DFT results

(0001) BaScSi3 surface in P6/mmm by r2SCAN+rVV10 (remark: perhaps lowered by a distortion) => surface formation energy 0.86 J/m²
La2PbSb3Se2 in C2/m by r2SCAN+rVV10 => crystallographic density Dx 7.14 g/cm3, decomposition energy (negative if stable) 139 meV/atom, cohesive energy per atom 4.37 eV per atom, density of states at the Fermi level 0.10 per eV per atom
Fe2ReIn in Cmcm by DFT-r2SCAN (remark: with most of the surface rearranged) => elongation of the equilibrium crystal shape 1.02, average surface energy of the equilibrium crystal shape 0.53 J/m²
KGaAl2Te4 in C2/c by DFT-r2SCAN => magnetic moment 0.00 Bohr magnetons per atom
Li2Hf5B8 in P-3m1 by DFT-PBEsol => magnetic moment 0.00 Bohr magnetons per atom
(0 0 1) BaSc2RuGe surface in P4/nmm by DFT-r2SCAN => E_vac − EF 1.86 eV
FeTi5Sn2O16 in Pmmm by r2SCAN+U => crystallographic density Dx 5.03 g/cm3, decomposition energy (negative if stable) 60 meV/atom
Pt2PbBi in P-6m2 by r2SCAN+rVV10 => crystallographic density Dx 14.97 g/cm3, decomposition energy (negative if stable) 1 meV/atom, cohesive energy per atom 4.75 eV per atom, density of states at the Fermi level 0.43 per eV per atom
LaErPt4 in F-43m by DFT-PBEsol (remark: 4f moments left out) => magnetic moment 0.00 Bohr magnetons per atom
Ag7Au2 in P-31m by DFT-r2SCAN => magnetic moment 0.00 Bohr magnetons per atom
La2YThN4 in P2/m by DFT-r2SCAN => crystallographic density Dx 7.88 g/cm3, decomposition energy (negative if stable) 24 meV/atom, cohesive energy per atom 6.35 eV per atom, density of states at the Fermi level 0.20 per eV per atom
chalcopyrite ZnSnAs2 in I-42d by DFT-HSE06 => magnetic moment 0.00 Bohr magnetons per atom
Ni5Pt3 in P2/m by DFT-r2SCAN => elastic shear modulus 96 GPa, Young's modulus E 250 GPa
(1 0 0) N3SO2F surface in Cc by r2SCAN+rVV10 => surface formation energy 0.17 J/m²
Li2SrCaGa2N4 in P2_1/c, site: Sr by an estimate of Ce³⁺'s light (r2SCAN+U ΔSCF and a learned potential's force constants) => predicted Stokes shift ΔS of the Ce³⁺ activator 0.23 eV, predicted full width at half maximum of each of the two Ce³⁺ emission sub-bands at 300 K 197 meV
cubic perovskite CsCaF3 in Pm-3m by DFT-r2SCAN => magnetic moment 0.00 Bohr magnetons per atom
KSr15Ir8Ta8O48 in R3 by DFT-r2SCAN => crystallographic density Dx 8.38 g/cm3, decomposition energy (negative if stable) 22 meV/atom, cohesive energy per atom 6.19 eV per atom
(0 0 1) Be11NiSe12 surface in Fdd2 by DFT-r2SCAN (remark: perhaps lowered by a distortion) => surface formation energy 0.07 J/m²
Ti12GeW2O32 in C2 by DFT-HSE06 => calculated electronic band gap 2.37 eV
Ba2P in R-3m by r2SCAN+rVV10 (remark: the magnetic order is undecided) => magnetic moment 0.30 Bohr magnetons per atom
KBa3Zn3Al2Si18 in P23 by DFT-r2SCAN => crystallographic density Dx 3.47 g/cm3, decomposition energy (negative if stable) 35 meV/atom, cohesive energy per atom 3.99 eV per atom, density of states at the Fermi level 0.29 per eV per atom
BiSbS3 in Pnma by HSE06+D3 => mean atomic volume 23.3 Å³ per atom
PdAuBe2 in Fm-3m by DFT-r2SCAN => magnetic moment 0.00 Bohr magnetons per atom
RbScF4 in Cmcm by DFT-r2SCAN => elastic shear modulus 19 GPa, Young's modulus E 49 GPa